DFT results

Ni-for-Al substitution at the Σ5 (310)[001] symmetric tilt grain boundary in IrAl of CsCl type, solute coverage of one atom per 0.85 nm² by RPBE (remark: not checked against measurements) -> lowest segregation energy, referenced to a substitutional site in bulk IrAl (negative values favour segregation) -0.25 eV